Calculated properties

o-hafnium dioxide (Pca2<sub>1</sub>, No. 29), carbon atom occupying an oxygen lattice site (CO), O site type: 4 × Hf at mean 2.18 Å, spin polarization 0 μB at q = +2 and 1 μB at q = +1, metastable minimum used for q = +2 by hybrid DFT (HSE06) (remark: such values missed their lab check) => energy released on relaxing charge state +2 from the equilibrium geometry of charge state +1 to its own 1.37 eV, Huang–Rhys factor for lattice relaxation after the charge-state change +1 → +2, evaluated in charge state +2 43, effective mode energy in charge state +2, one-dimensional +2/+1 configuration coordinate 27 meV, energy released on relaxing charge state +1 from the equilibrium geometry of charge state +2 to its own 1.44 eV, Huang–Rhys factor for lattice relaxation after the charge-state change +2 → +1, evaluated in charge state +1 43, effective mode energy in charge state +1, one-dimensional +2/+1 configuration coordinate 29 meV
zinc-blende InP (F-43m), Nb on In's site, net spin 1 μB at charge +1 and 2 μB at charge 0 by DFT (r2SCAN) (remark: such values missed their lab check) => energy released on relaxing charge state +1 from the equilibrium geometry of charge state 0 to its own 0.12 eV, Huang–Rhys factor for lattice relaxation after the charge-state change 0 → +1, evaluated in charge state +1 5.1, effective mode energy in charge state +1, one-dimensional +1/0 configuration coordinate 21 meV, energy released on relaxing charge state 0 from the equilibrium geometry of charge state +1 to its own 0.12 eV, Huang–Rhys factor for lattice relaxation after the charge-state change +1 → 0, evaluated in charge state 0 5.0, effective mode energy in charge state 0, one-dimensional +1/0 configuration coordinate 22 meV
ordered Hf<sub>0.5</sub>Zr<sub>0.5</sub>O<sub>2</sub> (Pc, No. 7), interstitial hydrogen complexed with an yttrium atom occupying a zirconium lattice site (H<sub>i</sub>–Y<sub>Zr</sub>), total spin moment of 0 μB in the 0 charge state and 1 μB in the -1 charge state by DFT (r2SCAN) (remark: one charge is never the lowest (negative U); one charge would lose its carrier to a band; from an extrapolated curve; such values missed their lab check) => energy released on relaxing charge state -1 from the equilibrium geometry of charge state 0 to its own 1.01 eV, Huang–Rhys factor for lattice relaxation after the charge-state change 0 → -1, evaluated in charge state -1 22
rutile titanium(IV) oxide, rhenium atom occupying a titanium lattice site (ReTi), μ<sub>tot</sub>(q = +1) = 2 μB, μ<sub>tot</sub>(q = 0) = 3 μB, q = +1 in a metastable atomic configuration by HISS (remark: depends on the cell's size; such values missed their lab check) => energy released on relaxing charge state +1 from the equilibrium geometry of charge state 0 to its own 0.98 eV, Huang–Rhys factor for lattice relaxation after the charge-state change 0 → +1, evaluated in charge state +1 14, effective mode energy in charge state +1, one-dimensional +1/0 configuration coordinate 62 meV, energy released on relaxing charge state 0 from the equilibrium geometry of charge state +1 to its own 0.95 eV, Huang–Rhys factor for lattice relaxation after the charge-state change +1 → 0, evaluated in charge state 0 14, effective mode energy in charge state 0, one-dimensional +1/0 configuration coordinate 60 meV
rutile tin(IV) oxide, oxygen monovacancy (VO), total spin moment of 0 μB in the +2 charge state and 1 μB in the +1 charge state by hybrid DFT (HSE06) (remark: from an extrapolated curve; such values missed their lab check) => energy released on relaxing charge state +1 from the equilibrium geometry of charge state +2 to its own 0.72 eV, Huang–Rhys factor for lattice relaxation after the charge-state change +2 → +1, evaluated in charge state +1 24
3C-carborundum, rhodium atom occupying a silicon lattice site (RhSi), total spin moment of 0 μB in the +1 charge state and 1 μB in the 0 charge state by DFT (r2SCAN) (remark: such values missed their lab check) => energy released on relaxing charge state +1 from the equilibrium geometry of charge state 0 to its own 0.27 eV, Huang–Rhys factor for lattice relaxation after the charge-state change 0 → +1, evaluated in charge state +1 3.9, effective mode energy in charge state +1, one-dimensional +1/0 configuration coordinate 59 meV, energy released on relaxing charge state 0 from the equilibrium geometry of charge state +1 to its own 0.26 eV, Huang–Rhys factor for lattice relaxation after the charge-state change +1 → 0, evaluated in charge state 0 3.7, effective mode energy in charge state 0, one-dimensional +1/0 configuration coordinate 60 meV
hafnon (hafnium(IV) silicate), manganese atom occupying a hafnium lattice site (MnHf), total spin moment of 4 μB in the -1 charge state and 5 μB in the -2 charge state by hybrid DFT (HSE06) (remark: such values missed their lab check) => energy released on relaxing charge state -1 from the equilibrium geometry of charge state -2 to its own 1.22 eV, Huang–Rhys factor for lattice relaxation after the charge-state change -2 → -1, evaluated in charge state -1 30, effective mode energy in charge state -1, one-dimensional -1/-2 configuration coordinate 33 meV, energy released on relaxing charge state -2 from the equilibrium geometry of charge state -1 to its own 1.41 eV, Huang–Rhys factor for lattice relaxation after the charge-state change -1 → -2, evaluated in charge state -2 38, effective mode energy in charge state -2, one-dimensional -1/-2 configuration coordinate 32 meV
diamond cubic Si (Fd-3m), S on Si's site next to Se on Si's site, net spin 0 μB at charge +2 and 1 μB at charge +1 by HISS (remark: such values missed their lab check) => energy released on relaxing charge state +2 from the equilibrium geometry of charge state +1 to its own 0.02 eV, Huang–Rhys factor for lattice relaxation after the charge-state change +1 → +2, evaluated in charge state +2 0.85, effective mode energy in charge state +2, one-dimensional +2/+1 configuration coordinate 25 meV, energy released on relaxing charge state +1 from the equilibrium geometry of charge state +2 to its own 0.02 eV, Huang–Rhys factor for lattice relaxation after the charge-state change +2 → +1, evaluated in charge state +1 0.82, effective mode energy in charge state +1, one-dimensional +2/+1 configuration coordinate 25 meV
monoclinic zirconium oxide (P2<sub>1</sub>/c, No. 14), carbon atom occupying an oxygen lattice site (CO), O site type: 3 × Zr at mean 2.09 Å, spin polarization 2 μB at q = +2 and 1 μB at q = +1, metastable minimum used for q = +2 by DD-r²SCAN (remark: one charge is never the lowest (negative U); such values missed their lab check) => energy released on relaxing charge state +2 from the equilibrium geometry of charge state +1 to its own 1.03 eV, Huang–Rhys factor for lattice relaxation after the charge-state change +1 → +2, evaluated in charge state +2 23, effective mode energy in charge state +2, one-dimensional +2/+1 configuration coordinate 38 meV, energy released on relaxing charge state +1 from the equilibrium geometry of charge state +2 to its own 0.98 eV, Huang–Rhys factor for lattice relaxation after the charge-state change +2 → +1, evaluated in charge state +1 22, effective mode energy in charge state +1, one-dimensional +2/+1 configuration coordinate 38 meV
zinc-blende aluminium arsenide, aluminum monovacancy (VAl), μ<sub>tot</sub>(q = +1) = 2 μB, μ<sub>tot</sub>(q = 0) = 3 μB, q = +1 in a metastable atomic configuration by DFT (r2SCAN) (remark: the same atoms are lower as another defect; may be a broken-symmetry spin state; the spin is unsure; one charge would lose its carrier to a band; from an extrapolated curve; such values missed their lab check) => energy released on relaxing charge state +1 from the equilibrium geometry of charge state 0 to its own 0.09 eV, Huang–Rhys factor for lattice relaxation after the charge-state change 0 → +1, evaluated in charge state +1 6.2
sapphire (aluminium oxide), carbon atom occupying an aluminum lattice site (CAl), total spin moment of 1 μB in the -2 charge state and 2 μB in the -3 charge state by hybrid DFT (HSE06) (remark: one charge is never the lowest (negative U); the spin is unsure; such values missed their lab check) => energy released on relaxing charge state -2 from the equilibrium geometry of charge state -3 to its own 1.51 eV, Huang–Rhys factor for lattice relaxation after the charge-state change -3 → -2, evaluated in charge state -2 26, effective mode energy in charge state -2, one-dimensional -2/-3 configuration coordinate 51 meV, energy released on relaxing charge state -3 from the equilibrium geometry of charge state -2 to its own 1.91 eV, Huang–Rhys factor for lattice relaxation after the charge-state change -2 → -3, evaluated in charge state -3 25, effective mode energy in charge state -3, one-dimensional -2/-3 configuration coordinate 72 meV
rock-salt magnesium monoxide, chromium atom occupying a magnesium lattice site (CrMg), total spin moment of 3 μB in the +1 charge state and 4 μB in the 0 charge state by DFT (r2SCAN) (remark: such values missed their lab check) => energy released on relaxing charge state +1 from the equilibrium geometry of charge state 0 to its own 1.56 eV, Huang–Rhys factor for lattice relaxation after the charge-state change 0 → +1, evaluated in charge state +1 23, effective mode energy in charge state +1, one-dimensional +1/0 configuration coordinate 64 meV, energy released on relaxing charge state 0 from the equilibrium geometry of charge state +1 to its own 1.57 eV, Huang–Rhys factor for lattice relaxation after the charge-state change +1 → 0, evaluated in charge state 0 23, effective mode energy in charge state 0, one-dimensional +1/0 configuration coordinate 63 meV
zinc-blende BN, Cu on B's site, net spin 1 μB at charge -1 and 0 μB at charge -2 by HISS (remark: such values missed their lab check) => energy released on relaxing charge state -1 from the equilibrium geometry of charge state -2 to its own 0.47 eV, Huang–Rhys factor for lattice relaxation after the charge-state change -2 → -1, evaluated in charge state -1 3.7, effective mode energy in charge state -1, one-dimensional -1/-2 configuration coordinate 114 meV, energy released on relaxing charge state -2 from the equilibrium geometry of charge state -1 to its own 0.47 eV, Huang–Rhys factor for lattice relaxation after the charge-state change -1 → -2, evaluated in charge state -2 3.7, effective mode energy in charge state -2, one-dimensional -1/-2 configuration coordinate 115 meV
beta-gallia (C2/m, No. 12), gallium monovacancy complexed with a magnesium atom occupying a gallium lattice site (VGa–MgGa), on Ga bonded to 4 O at 1.84 Å on average and Ga bonded to 6 O at 2.00 Å on average, magnetization 2 μB per cell at charge -2 and 1 μB per cell at charge -3, not the lowest-energy form at charge -2 by DFT (r2SCAN) (remark: the pair isn't bound at some charges; an unsure charge correction; its two charges lie on unlike sites; such values missed their lab check) => energy released on relaxing charge state -2 from the equilibrium geometry of charge state -3 to its own 0.61 eV, Huang–Rhys factor for lattice relaxation after the charge-state change -3 → -2, evaluated in charge state -2 15, effective mode energy in charge state -2, one-dimensional -2/-3 configuration coordinate 29 meV, energy released on relaxing charge state -3 from the equilibrium geometry of charge state -2 to its own 1.03 eV, Huang–Rhys factor for lattice relaxation after the charge-state change -2 → -3, evaluated in charge state -3 25, effective mode energy in charge state -3, one-dimensional -2/-3 configuration coordinate 35 meV
wurtzite aluminium nitride, interstitial oxygen (O<sub>i</sub>), total spin moment of 0 μB in the 0 charge state and 1 μB in the -1 charge state by DFT (r2SCAN) (remark: one charge is never the lowest (negative U); from an extrapolated curve; such values missed their lab check) => energy released on relaxing charge state -1 from the equilibrium geometry of charge state 0 to its own 4.28 eV
wurtzite gallium mononitride (P6<sub>3</sub>mc, No. 186), arsenic atom occupying a nitrogen lattice site complexed with an arsenic atom occupying a nitrogen lattice site (AsN–AsN), total spin moment of 0 μB in the +2 charge state and 1 μB in the +1 charge state by hybrid DFT (HSE06) (remark: such values missed their lab check) => energy released on relaxing charge state +2 from the equilibrium geometry of charge state +1 to its own 0.83 eV, Huang–Rhys factor for lattice relaxation after the charge-state change +1 → +2, evaluated in charge state +2 30, effective mode energy in charge state +2, one-dimensional +2/+1 configuration coordinate 24 meV, energy released on relaxing charge state +1 from the equilibrium geometry of charge state +2 to its own 0.98 eV, Huang–Rhys factor for lattice relaxation after the charge-state change +2 → +1, evaluated in charge state +1 42, effective mode energy in charge state +1, one-dimensional +2/+1 configuration coordinate 21 meV